Formula & Symmetry & Method & Reflectance (450 nm) [%] & Reflectance (550 nm) [%] & Reflectance (633 nm) [%] & Reflectance (650 nm) [%] \\
\hline
hexagonal SnNb3Se6 & P6_322 & r²SCAN & 42 & 37 & 38 & 39 \\
tetragonal CrZn4 & I4/m & r²SCAN & 59 & 62 & 62 & 63 \\
tetragonal HfRuAl5 & P4/mmm & r²SCAN & 43 & 52 & 54 & 53 \\
tetragonal LaPd2Au & P4/mmm & r²SCAN & 46 & 43 & 51 & 51 \\
tetragonal Hf5MnZn4 & P4/mmm & r²SCAN & 51 & 55 & 55 & 55 \\
tetragonal BaMg2NiGa & P4/mmm & r²SCAN & 55 & 53 & 47 & 46 \\
cubic SmPd3S4 & Pm-3n & r²SCAN & 38 & 37 & 44 & 43 \\
orthorhombic SrLaAuSi3 & Fmmm & r²SCAN & 43 & 46 & 41 & 41 \\